Computed values

Formula, Symmetry, System, Method, Total magnetic moment per atom [μB/atom]
C14H16Cu2N8S4, P-1, external pressure of 1.5 GPa, MN15, 0.0